Computed values

Formula  System  Theory  Remark  Electronic energy difference (singlet minus triplet) [eV]
gaseous VOBr  name: bromooxovanadium  r²SCAN-D4//ωB97X-D3(BJ)  the singlet is spin-contaminated, so the true gap is probably about twice this  0.18